Calculated properties

Compound, Case, Functional, Remark, ΔE_TS (vs. separated reactants) [eV], Surface reaction barrier starting from the adsorbed state [eV], "Shift of the transition-state energy by the inhibitor, inhibited less uninhibited surface, each at its best site [eV]"
"methyl-terminated amorphous SiO2 with residual OH (2.8 Si-CH3 and 1.4 OH per nm²), a model of SiOCH", "reaction Ru(chd)(CO)3 → Ru(chd)(CO)2* + CO (Ru(chd)(CO)3 = tricarbonyl(1,3-cyclohexadiene)ruthenium) at a full inhibitor layer of (dimethylamino)trimethylsilane (bound by SiMe3(NMe2) + H* → SiC3H9* + C2H7N; 0.7 per nm²), cell footprint 1.45 nm²", rev-vdW-DF2//r2SCAN+rVV10, not checked against measurements; one patch of a glass that a learned potential made; the slab may have a lower form, 1.17, 1.75, 0.22